compound & symmetry & system & theory & remark & result \\
\hline
4H-SiC & - & Nb_C center, Wyckoff 2a site with 4 Si neighbours, mean distance 1.89 Å, under the most favourable growth conditions, Δμ_Nb = -1.08 eV and Δμ_C = -0.33 eV relative to the elemental phases & r2SCAN with HSE06 band edges & not converged with the cell's size; an unsure finite-size correction; not checked against measurements & formation energy with Fermi level at valence band top (charge +3) 5.50 eV \\
alpha-Sb2Te3 & - & Mo_Sb center, under the most favourable growth conditions for the dopant, Δμ_Mo = -0.48 eV and Δμ_Sb = 0 eV relative to the elemental phases & r2SCAN+rVV10 with HSE06 band edges & an unsure finite-size correction; not checked against measurements & formation energy with Fermi level at valence band top (charge +3) 1.56 eV; formation energy with Fermi level at valence band top (charge 0) 0.85 eV; formation energy with Fermi level in mid gap 0.85 eV \\
zinc-blende BN & - & P_i center, under the most favourable growth conditions for the dopant, Δμ_P = 0 eV relative to the elemental phase & r2SCAN with HSE06 band edges & a lower state may be missing; the guest may have taken a host atom's site; not checked against measurements & formation energy with Fermi level at valence band top (charge +1) 11.85 eV; formation energy with Fermi level in mid gap 14.74 eV \\
alpha-Ga2O3 & R-3c, rhombohedral & Zr_Ga center, under the most favourable growth conditions for the dopant, Δμ_Zr = -4.57 eV and Δμ_Ga = -0.17 eV relative to the elemental phases & r2SCAN with HSE06 band edges + a hydrogenic model with r2SCAN's band mass & not checked against measurements & formation energy with Fermi level at valence band top (charge 0) 2.21 eV \\
2H-WS2 & - & Mg_i center, under the most favourable growth conditions for the dopant, Δμ_Mg = -2.03 eV relative to the elemental phase & r2SCAN+rVV10 with HSE06 band edges & a lower state may be missing; not checked against measurements & formation energy with Fermi level at valence band top (charge +2) 0.87 eV; formation energy with Fermi level at valence band top (charge +1) 2.11 eV; formation energy with Fermi level at valence band top (charge 0) 3.58 eV; formation energy with Fermi level in mid gap 2.45 eV \\
beta-Si3N4 & P63/m & interstitial Ag, in the growth that favours it most, with chemical potentials relative to the elements of 0 eV for Ag & r2SCAN with HSE06 band edges & a lower state may be missing; not checked against measurements & formation energy with Fermi level at valence band top (charge +1) 0.22 eV; formation energy with Fermi level at valence band top (charge 0) 4.69 eV; formation energy with Fermi level at valence band top (charge -1) 9.34 eV; formation energy with Fermi level at valence band top (charge -2) 14.72 eV; formation energy with Fermi level at valence band top (charge -3) 19.99 eV; formation energy with Fermi level in mid gap 3.11 eV \\
GeSi3 & P-4m2 & interstitial Ti, an ordered alloy, in the growth that favours it most, with chemical potentials relative to the elements of -1.66 eV for Ti & r2SCAN with HSE06 band edges & not converged with the cell's size; a lower state may be missing; not checked against measurements & formation energy with Fermi level at valence band top (charge 0) 3.15 eV \\
B-Ta2O5 & - & Fe_i center, μ_i = μ_i(pure element) for every species & HSE06 & a lower state may be missing; an unsure finite-size correction; a hybrid suits this metal reservoir poorly; not checked against measurements & formation energy with Fermi level at valence band top (charge +6) -10.93 eV \\
FeSi-type RuSi & P213 & As on Si's site, in the growth that favours it most, with chemical potentials relative to the elements of -0.67 eV for As and -1.32 eV for Si & r2SCAN with HSE06 band edges & an unsure finite-size correction; not checked against measurements & formation energy with Fermi level at valence band top (charge +1) 0.28 eV; formation energy with Fermi level in mid gap 0.65 eV \\
tetragonal TiBaO3 & - & Ni_Ti center, under the most favourable growth conditions for the dopant, Δμ_Ni = -1 eV and Δμ_Ti = -8.26 eV relative to the elemental phases & r2SCAN with HSE06 band edges & the perfect host is probably unstable at 0 K; not checked against measurements & formation energy with Fermi level at valence band top (charge 0) 1.51 eV; formation energy with Fermi level at valence band top (charge -1) 2.51 eV; formation energy with Fermi level at valence band top (charge -2) 3.47 eV; formation energy with Fermi level in mid gap 0.16 eV \\
HfZrO4 & Cmmm & Zn on Zr's site, in the growth that favours it most, with chemical potentials relative to the elements of -2.18 eV for Zn and -9.04 eV for Zr & r2SCAN with HSE06 band edges + a polaron self-interaction correction & the host itself is unstable; the chemical potentials are unsure; not checked against measurements & formation energy with Fermi level at valence band top (charge -1) 4.65 eV \\
normal spinel Al2MgO4 & - & B_i center, under the most favourable growth conditions for the dopant, Δμ_B = -0.02 eV relative to the elemental phase & r2SCAN with HSE06 band edges & a lower state may be missing; not checked against measurements & formation energy with Fermi level at valence band top (charge +2) -2.51 eV; formation energy with Fermi level at valence band top (charge +1) 1.86 eV; formation energy with Fermi level at valence band top (charge 0) 7.14 eV; formation energy with Fermi level at valence band top (charge -1) 12.99 eV; formation energy with Fermi level at valence band top (charge -2) 19.94 eV \\
ceria (CeO2) & Fm-3m & interstitial Mo, in the growth that favours it most, with chemical potentials relative to the elements of -0.04 eV for Mo & r2SCAN with HSE06 band edges & a lower state may be missing; not checked against measurements & formation energy with Fermi level at valence band top (charge +3) -6.19 eV; formation energy with Fermi level at valence band top (charge +2) -4.46 eV; formation energy with Fermi level in mid gap -0.84 eV \\
ZrO2 & P4_2/nmc, tetragonal & Al_Zr center, under the most favourable growth conditions for the dopant, Δμ_Al = -6.62 eV and Δμ_Zr = -8.96 eV relative to the elemental phases & r2SCAN with HSE06 band edges & not checked against measurements & formation energy with Fermi level at valence band top (charge +2) -0.39 eV; formation energy with Fermi level at valence band top (charge +1) 0.74 eV; formation energy with Fermi level at valence band top (charge 0) 2.58 eV; formation energy with Fermi level at valence band top (charge -1) 3.60 eV; formation energy with Fermi level in mid gap 0.74 eV \\
zinc-blende InAs & F-43m & interstitial F, in the growth that favours it most, with chemical potentials relative to the elements of -3.54 eV for F & r2SCAN+rVV10 with HSE06 band edges & a lower state may be missing; not checked against measurements & formation energy with Fermi level at valence band top (charge +1) 1.50 eV; formation energy with Fermi level at valence band top (charge -1) 1.25 eV; formation energy with Fermi level in mid gap 1.04 eV \\
gamma-InSe & - & Br_Se center, Wyckoff 3a site with 3 In neighbours, mean distance 2.65 Å, under the most favourable growth conditions, Δμ_Br = -1.27 eV and Δμ_Se = -1.1 eV relative to the elemental phases & r2SCAN+rVV10 with HSE06 band edges & not checked against measurements & formation energy with Fermi level at valence band top (charge +1) -0.01 eV; formation energy with Fermi level at valence band top (charge -1) 2.48 eV; formation energy with Fermi level in mid gap 0.56 eV \\